DFT results

DFT-PBE gives an isolated sheet of SnPtSe4 (C2/m, monoclinic) (3-layer slab) an ionisation energy of 5.25 eV.
DFT-PBE predicts that thortveitite-type Sc2Si2O7 has a calculated electronic band gap of 4.33 eV.
SevenNet-0 (machine-learned potential) gives Sc2GaN3 (Immm, orthorhombic) a formation energy from the elements of -1.34 eV atom⁻¹.
DFT-PBEsol gives a neutral H interstitial in TaGe2 (P3212) (27-atom cell) a largest host-atom relaxation distance of 0.180 Å.